Calculated properties

crystal, space group, theory, remark, direct absorption onset at α = 1 μm⁻¹ [eV], calculated absorption onset energy minus bandgap [eV], direct absorption onset at α = 10 μm⁻¹ [eV], α_dir(589 nm) [per μm], ideal solar cell efficiency for a 0.5 μm thick absorber with direct absorption only [%]
LiTmO2, Pnma, r2SCAN shifted to the HSE06 gap, 4f levels left out, 6.48, 0.04, 7.02, 0.00, 0.0